## tetragonal Sc2Ag2CrW3O16 in #115
PET-MAD-S 1.6 (machine-learned potential) results
remark: doubtful: the cell and its end members may not have kept one structure
energy of mixing ΔE_mix (reference states: ScAgCr2O8 and ScAgW2O8, both in space group I-4m2): -15.13 meV atom⁻¹

## ScAgCrWO8 in I-4m2
HSE06 hybrid DFT results
energy of mixing ΔE_mix (reference states: ScAgCr2O8 and ScAgW2O8, both in space group I-4m2): 39.84 meV atom⁻¹